First-principles data

When TlErMo₂O₈ (P3̄m1, #164) is calculated with r2SCAN meta-GGA, the effective hole mass parallel to the ab plane is 5.0 mₑ and the hole effective mass along c is 0.81 mₑ. We ran r2SCAN meta-GGA on BaSrLaBiO₆ (Pc, #7) and found that its hole effective mass along the b axis is 4.9 mₑ, its effective hole mass 14° away from the [101̄] direction is 6.1 mₑ and its effective hole mass 21° away from the [101] direction is 11 mₑ. When FeGe₂O₄ (P4₁22, #91) is calculated with r²SCAN+U, the effective hole mass parallel to the ab plane is 1.1 mₑ and the hole effective mass along c is 3.8 mₑ. When LiNbO3-type FeScO3 (R3c) is calculated with r²SCAN+U, the effective hole mass parallel to the ab plane is 8.4 mₑ and the hole effective mass along c is 3.0 mₑ. When HoPS (Pnma, #62) is calculated with r2SCAN meta-GGA, the hole eff. mass (a direction) is 0.38 mₑ, the hole effective mass along the b axis is 0.61 mₑ and the hole effective mass along c is 2.5 mₑ. We ran r²SCAN+rVV10 on C₁₀H₈N₂O (P1̄, #2) and found that its effective hole mass along a direction tilted 12° from the normal to the b–c plane is 3.8 mₑ, its effective hole mass along a direction 15 degrees from the crystallographic b axis is 8.2 mₑ and its hole effective mass at 14 degrees from the direction perpendicular to the ab plane is 18 mₑ. When FeV₂Se₄ (Cm, #8) is calculated with r2SCAN meta-GGA, the effective hole mass 12° away from the [101̄] direction is 1.1 mₑ, the hole effective mass along the b axis is 2.1 mₑ and the effective hole mass 30° away from the [101] direction is 2.7 mₑ. When CsCuTeBr₆ (C2, #5) is calculated with r²SCAN+rVV10, the hole effective mass along the b axis is 13 mₑ and the m_h* (9° from a) is 23 mₑ. When FrP₃O₈ (P3̄, #147) is calculated with r2SCAN meta-GGA, the effective hole mass parallel to the ab plane is 4.5 mₑ and the hole effective mass along c is 3.4 mₑ. We ran r²SCAN+U on Y₃CoO₆ (Cmc2₁, #36) and found that its hole effective mass along c is 1.9 mₑ, its hole effective mass along the b axis is 5.5 mₑ and its hole eff. mass (a direction) is 8.1 mₑ. We ran r2SCAN meta-GGA on NaPbPdO₄ (C2/c, #15) and found that its hole effective mass at 19 degrees from the direction perpendicular to the ab plane is 2.2 mₑ, its hole effective mass along the b axis is 4.3 mₑ and its m_h* (19° from a) is 14 mₑ. We ran r²SCAN+rVV10 on BiN₂F₅ (Immm, #71) and found that its hole effective mass along the b axis is 3.8 mₑ. We ran r2SCAN meta-GGA on SrZnAsH (P3m1, #156) and found that its effective hole mass parallel to the ab plane is 0.48 mₑ and its hole effective mass along c is 0.74 mₑ. When MgV₂O₂F₆ (P1, #1) is calculated with r²SCAN+U, the m*_h (∥ [11̄0]) is 9.0 mₑ. When SrLaNpO6 (P-31c) is calculated with r2SCAN meta-GGA, the effective hole mass parallel to the ab plane is 9.8 mₑ and the hole effective mass along c is 1.5 mₑ. We ran r²SCAN+U on Mg3FeSi2O8 (P21/c) and found that its m_h* (3° from a) is 33 mₑ. We ran r²SCAN+rVV10 on Au(SeO3)Cl (P-1) and found that its effective hole mass along a direction tilted 6° from the normal to the b–c plane is 2.0 mₑ, its effective hole mass along a direction 6 degrees from the crystallographic b axis is 9.1 mₑ and its hole effective mass at 2 degrees from the direction perpendicular to the ab plane is 15 mₑ. We ran r2SCAN meta-GGA on Li₂PbCl₄ (I4̄2d, #122) and found that its effective hole mass parallel to the ab plane is 1.5 mₑ and its hole effective mass along c is 11 mₑ. We ran r²SCAN+rVV10 on Cs₂NbIBr₅ (I4mm, #107) and found that its effective hole mass parallel to the ab plane is 2.0 mₑ and its hole effective mass along c is 1.6 mₑ. When Ba₂MgF₆ (I4/mmm, #139) is calculated with r2SCAN meta-GGA, the effective hole mass parallel to the ab plane is 3.2 mₑ. We ran r²SCAN+U on Zr₃TiF₁₅ (C2/c, #15) and found that its hole effective mass along c is 11 mₑ. When Li₂ZnGeO₄ (Pmn2₁, #31) is calculated with r2SCAN meta-GGA, the hole effective mass along c is 4.0 mₑ, the hole eff. mass (a direction) is 4.0 mₑ and the hole effective mass along the b axis is 6.3 mₑ. We ran r²SCAN+U+rVV10 on Tl₆CoCl₈ (R3̄m, #166) and found that its effective hole mass parallel to the ab plane is 0.74 mₑ and its hole effective mass along c is 0.76 mₑ. When C11H8N2S (P21) is calculated with r²SCAN+rVV10, the effective hole mass 5° away from the [101] direction is 4.0 mₑ, the hole effective mass along the b axis is 6.5 mₑ and the effective hole mass 21° away from the [101̄] direction is 14 mₑ.